SiBiP in Pc | r²SCAN+rVV10 | average volume per atom 24.8 A^3/atom
monoclinic K$_{2}$TlPdF$_{6}$ in C2/m | r²SCAN | average volume per atom 17.7 A^3/atom
monoclinic KAuS$_{3}$ in C2/c | r²SCAN+rVV10 | average volume per atom 25.6 A^3/atom
orthorhombic ScPtGaAl in Amm2 | r²SCAN | average volume per atom 17.1 A^3/atom
monoclinic Ru$_{2}$As$_{3}$ in C2/m | r²SCAN | average volume per atom 16.5 A^3/atom
Mn2Cm2O7 in Fd-3m | r²SCAN+U | average volume per atom 11.8 A^3/atom
monoclinic Zn$_{2}$Se$_{3}$O$_{8}$ in C2/c | r²SCAN | average volume per atom 14.6 A^3/atom
Sr2Zn2AsP2 in C2/m | r²SCAN | average volume per atom 22.7 A^3/atom